Zn2Sn2BiAsSb2 (P1) | GGA-PBEsol | longest distance from Sn to its first shell of neighbours 2.885 Å
Cu2Ni3Sn2 (C2/m), -1.5% biaxial strain in the (001) plane | r²SCAN | longest distance from Sn to its first shell of neighbours 2.598 Å | strain normal to the (001) plane 1.664 %
Au6InSn (Cmmm) | r²SCAN | longest distance from Sn to its first shell of neighbours 2.990 Å
Pd4Cu3Sn2 (C2/m), -1% biaxial strain in the (100) plane | r²SCAN | longest distance from Sn to its first shell of neighbours 2.927 Å | strain normal to the (100) plane 1.011 %